Computed values

At the r2SCAN level, H trapped at a vacancy of Mo in MoN (Pnma) (H next to 1 N) (remark: not checked against measurements) shows a vacancy trapping energy of interstitial hydrogen neglecting zero-point energy (positive when trapping is favorable) of 1.58 eV and an interstitial H–vacancy binding energy including zero-point energy (positive = attractive) of 1.54 eV. According to RPBE on rescaled r2SCAN geometries, hydrogen trapped by the aluminum vacancy in Ti₂AlC (P6₃/mmc) (hydrogen with 3 Ti in its first coordination shell) (remark: not checked against measurements) has a vacancy trapping energy of interstitial hydrogen neglecting zero-point energy (positive when trapping is favorable) of 0.65 eV and a vacancy trap binding energy for the hydrogen interstitial (attraction positive, r2SCAN ZPVE included) of 0.69 eV. According to PBEsol on rescaled r2SCAN geometries, hydrogen trapped by the carbon vacancy in NbC (Fm3̄m) (hydrogen with 6 Nb in its first coordination shell) (remark: not checked against measurements) has a vacancy trapping energy of interstitial hydrogen neglecting zero-point energy (positive when trapping is favorable) of 2.16 eV and a vacancy trap binding energy for the hydrogen interstitial (attraction positive, r2SCAN ZPVE included) of 2.33 eV. At the RPBE on rescaled r2SCAN geometries level, H trapped at a vacancy of Os in OsAl (Pm-3m) (H next to 1 Os and 4 Al) (remark: not checked against measurements) shows a vacancy trapping energy of interstitial hydrogen neglecting zero-point energy (positive when trapping is favorable) of 0.78 eV and a vacancy trap binding energy for the hydrogen interstitial (attraction positive, r2SCAN ZPVE included) of 0.83 eV. According to r2SCAN+rVV10 on rescaled r2SCAN geometries, hydrogen trapped by the boron vacancy in ZrB₂ (P6/mmm) (hydrogen with 1 B in its first coordination shell) (remark: not checked against measurements) has a vacancy trapping energy of interstitial hydrogen neglecting zero-point energy (positive when trapping is favorable) of 1.89 eV and a vacancy trap binding energy for the hydrogen interstitial (attraction positive, r2SCAN ZPVE included) of 1.97 eV. At the r2SCAN level, hydrogen trapped by the carbon vacancy in Mo₂C (Pbcn) (hydrogen with 6 Mo in its first coordination shell) (remark: not checked against measurements) shows a vacancy trapping energy of interstitial hydrogen neglecting zero-point energy (positive when trapping is favorable) of 0.65 eV and an interstitial H–vacancy binding energy including zero-point energy (positive = attractive) of 0.62 eV. At the r2SCAN level, H trapped at a vacancy of Ta in TaB2 (P6/mmm) (H next to 1 B) (remark: not checked against measurements; the real crystal is probably full of vacancies, unlike this ideal one) shows a vacancy trapping energy of interstitial hydrogen neglecting zero-point energy (positive when trapping is favorable) of 1.10 eV and an interstitial H–vacancy binding energy including zero-point energy (positive = attractive) of 1.12 eV. At the PBEsol on rescaled r2SCAN geometries level, H trapped at a vacancy of Ir in IrAl (Pm-3m) (H next to 1 Ir and 4 Al) (remark: not checked against measurements; the real crystal is probably full of vacancies, unlike this ideal one) shows a vacancy trapping energy of interstitial hydrogen neglecting zero-point energy (positive when trapping is favorable) of 0.87 eV and a vacancy trap binding energy for the hydrogen interstitial (attraction positive, r2SCAN ZPVE included) of 0.85 eV. At the PBEsol on rescaled r2SCAN geometries level, hydrogen trapped by the nickel vacancy in NiSi (Pnma) (H adjacent to 1 Ni and 1 Si) (remark: not checked against measurements) shows a vacancy trapping energy of interstitial hydrogen neglecting zero-point energy (positive when trapping is favorable) of 0.30 eV and a vacancy trap binding energy for the hydrogen interstitial (attraction positive, r2SCAN ZPVE included) of 0.28 eV.